Simulation summary

Compound  Symmetry  Theory  Remark  Result
WC-type MoN  P-6m2  DFT (PBE)  without LO-TO splitting  highest optical phonon frequency at Γ 486 cm-1
Mg3FeTe4  P-4m2, #115  DFT-LDA  -  electronic density of states near the Fermi level (within about 0.4 eV) 0.414 states/eV per atom; max. atomic spin moment ms 2.689 μ_B